DFT results

We ran DFT-r2SCAN on a Be dopant on a C site (Be_C) in ditungsten carbide (W₂C) (P3̄1m, no. 162) (energetically preferred site among the inequivalent ones) and found that its Bader charge on Be is 1.09 e, its magnetic moment on the Be atom is 0 μB, its relaxation volume is 3.3 Å³ and its shortest Be-W interatomic distance is 2.18 angstrom.
When a Be dopant on a N site (Be_N) in hafnium nitride (HfN) (Fm3̄m, no. 225) is calculated with DFT-r2SCAN, the Bader charge on Be is -1.19 e, the magnetic moment on the Be atom is 0 μB, the relaxation volume is 6.9 Å³ and the shortest Be-Hf interatomic distance is 2.29 angstrom.